Computed values

Compound; Symmetry; System; Theory; Remark; Result
amorphous oxide of Ga and Zn in the atomic ratio 5:1; -; Ga atom (bonded to 4 O at 1.83 to 1.90 Å) (the 3rd highest in coupling of 3 such), quenched sample no. 7, free of defects; HSE06 on r2SCAN geometries; "such values missed their lab check; a learned potential made the glass"; ⁷¹Ga C_Q -18.4 MHz
bond scission in Al(C₂H₅)₃* to give Al(C₂H₅)₂* and C₂H₅* on the CoAl(110) slab terminated by Al and Co and precovered with cobalt at 17.6 atoms/nm²; -; supercell area of 0.91 nm²; harmonic transition-state theory on optB88-vdW//rev-vdW-DF2; "the same calculation in rev-vdW-DF2 missed its lab check on clean surfaces' barriers; an adsorbed state may be short-lived; it may split as it lands; the barrier may be far too high, as the path may not begin at the reactant's lowest pose; the barrier may be far too high, as the top wasn't joined to the reactant; the barrier may be too low, as DFT didn't follow the whole path; no saddle, as the path falls straight to the products; may be too fast, as any rise to the separated fragments isn't counted"; "log10 of the forward rate constant in s⁻¹ at 200 °C 2.1; log10 of the forward rate constant in s⁻¹ at 300 °C 3.7; log10 of the forward rate constant in s⁻¹ at 400 °C 4.8"
wurtzite AlN; -; calcium replacing aluminum next to calcium replacing aluminum, charge 0, spin 1, about C1 symmetry, nucleus: Al with 4 N at 1.85 to 1.95 Å, 4.93 Å from the atom with the most spin; DFT-HSE06; -; "²⁷Al quadrupolar coupling constant 9.94 MHz; EFG asymmetry parameter η 0.43; net unpaired spin inside the atomic Voronoi polyhedron -0.001 electrons; N_s↑ − N_s↓ in the atom's PAW sphere -0.002 electrons; p-orbital spin population in the atom's PAW sphere -0.005 electrons; d-orbital spin population in the atom's PAW sphere 0.003 electrons"
3C-SiC; -; copper replacing silicon, 3C polytype, charge 0, spin 3/2, about Td symmetry, nucleus: Si with 4 C at 1.89 Å, 5.34 Å from the atom with the most spin, mean of 12 alike; PBEsol on HSE06 geometries; -; net unpaired spin inside the atomic Voronoi polyhedron 0.000 electrons
magnesium- and zirconium-codoped wurtzite AlN, with 8.33% and 8.33% of cation sites occupied, respectively; -; (0001) layer, +2% biaxial strain, one quasi-random Al₄₀Mg₄Zr₄N₄₈ structure, lowest polarization-inversion path found with no constraint on the path, 48 formula units; HSE06 on r2SCAN+rVV10 geometries; -; calculated bandgap (at the transition state) 3.37 eV
cleavage of the Si–O bond by H₃PO₄ in water for the Si(OSiH₃)(OH)₂-OSiH₃ cluster model of SiO₂; -; associative pathway, 6 additional explicit waters, etchant concentration 1 mol/L; ωB97M-V/SMD//B3LYP-D4; this method missed its lab check; "relative Gibbs energy of the pre-reactive complex (25 °C, separated reactants as zero) 22.0 kJ mol⁻¹; G(TS1) − G(separated reactants) for Si–O formation at 25 °C 67.3 kJ mol⁻¹; ΔG of the first intermediate (adduct) vs. separated reactants at 25 °C 57.0 kJ mol⁻¹; ΔG of TS2 vs. separated reactants (H transfer, 25 °C) 67.0 kJ mol⁻¹; free energy of intermediate 2 (an adduct) with respect to the isolated reactants at 25 °C 62.5 kJ mol⁻¹; ΔG‡ for Si-O bond cleavage via TS3 measured from the separated reactants at 25 °C 71.6 kJ mol⁻¹"
AlTi₂N; No. 194; vacancy-mediated germanium diffusion, Al-site substitutional–vacancy pair, vacancy also on the Al site; optB86b-vdW on r2SCAN geometries; "not checked against measurements; activation energies built on it missed their lab check"; "migration energy in the (001) plane 0.76 eV; energy of the highest solute–vacancy exchange transition state above the lowest-energy solute–vacancy pair 0.58 eV"
Pca2₁ ZrO₂ with Ca on 6.25% and Mo on 6.25% of the cation sites; -; zero stress, one Zr₂₈Ca₂Mo₂O₆₄ SQS supercell, best unconstrained minimum-energy path found for switching 32 f.u.; r2SCAN+rVV10; -; "cell volume per cation at the saddle point 34.40 Å^3; calculated bandgap (at the transition state) 2.38 eV"
interstitial N atom beneath the ScSi(010) surface with Sc termination; -; axes c < a < b, the most weakly bound atom of an adsorbed layer of 10.3 N atoms/nm² (6 per cell), with the others left on the surface, most stable site 2.15 to 4.3 Å deep; rev-vdW-DF2; a host atom moved far off its site; "perpendicular height of nitrogen measured from the outermost atoms of the clean surface -2.87 Å; distance between N and the closest Si atom 1.77 Å; distance between N and the closest Sc atom 2.02 Å; distance from N to its nearest N neighbor in the adlayer 4.30 Å; QTAIM charge of N -2.03 e"
Al_3 cluster on β-Si₃N₄(101̄0) with 4.5 NH₂ and 4.5 NH groups per nm²; -; prior to any reaction with the substrate; r2SCAN+rVV10; "this method missed its lab check; an atom lies within the surface; the flat form isn't level"; energy of the heaped or upright form relative to the flat-lying form 0.17 eV
bare ruthenium (0001) substrate; -; band of the symmetric C-H stretch of CH3 bonded to C (2 modes per cell) at the reacting site after the step SiH3(NiPr2) → SiH3* + NiPr2*, 1.0 nm² surface cell; r2SCAN+rVV10; the product may have lower forms; "mean internuclear distance r of the bonds taking part in the stretch 1.092 Å; bond-parallel Cartesian force constant k_∥ between the two bonded atoms 30.0 eV/Å²"
HfZrO4; Pc; Ga on Hf's site next to a vacancy of O, polar orthorhombic phase, Hf and Zr in alternate (001) planes, charge +2, spin 1/2, on the O site with 2 Hf and 1 Zr at a mean 2.11 Å, about C1 symmetry, nucleus: Zr with 7 O at 2.02 to 2.32 Å, 2.32 Å from the atom with the most spin; DFT-HSE06; -; "quadrupolar coupling constant of ⁹¹Zr -39.0 MHz; EFG asymmetry parameter η 0.38; net unpaired spin inside the atomic Voronoi polyhedron -0.011 electrons; N_s↑ − N_s↓ in the atom's PAW sphere -0.002 electrons; p-orbital spin population in the atom's PAW sphere -0.001 electrons; d-orbital spin population in the atom's PAW sphere -0.007 electrons"
the aqueous equilibrium [WO4]²⁻ + C2H6O2 ⇌ [WO3(C2H4O2)(H2O)]²⁻; -; ligand, in any protonation state: ethylene glycol; PBE0-D3(BJ)/SMD//B3LYP-D4 with no outer waters; not checked against measurements, and ωB97M-V/SMD's mean absolute error on binding constants is 9.3 log units; log K at 25 °C -7.5
the aqueous conversion of [WO2(C6H5O)(OH)2]⁻ (trigonal bipyramidal, singlet, ligand bound by 1 phenolic O) to [WO3(C6H5O)]⁻ (tetrahedral, singlet, ligand bound by 1 phenolic O); -; "balanced by liquid water; ligand, in any protonation state: phenolate"; r2SCAN-D4/SMD//B3LYP-D4 with no outer waters; not checked against measurements; standard-state Gibbs free energy change (25 °C) -0.6 kJ mol⁻¹
beta-Ga2O3; C2/m; Ca on Ga's site, charge 0, spin 1/2, on the Ga site with 6 O at a mean 2.00 Å, about C1 symmetry, nucleus: O with 2 Ga at 1.91 to 2.07 Å and 1 Ca at 2.32 Å, with the most spin; r2SCAN on HSE06 geometries; -; "oxygen-17 quadrupole coupling constant (QCC) -11.3 MHz; net unpaired spin inside the atomic Voronoi polyhedron 0.714 electrons"
OH-terminated α-Al₂O₃(0001) with 15.3 bridging OH nm⁻²; -; "band of the Al-O stretch of OH bonded to two Al (mixed with the Al-O stretch of OH bonded to two Al and Ti; the lower in wavenumber of 2 such; one mode per cell) at the reacting site after the step O-SiMe3* + TiCl4 → O-TiCl3* + SiMe3Cl (earlier: SiMe3(NMe2) binds at O-H and loses NMe2 as HNMe2), 1.4 nm² surface cell"; r2SCAN+rVV10; "the product may have lower forms; less sure, as it couples to atoms that were held"; share of the assigned vibration in the band 41 %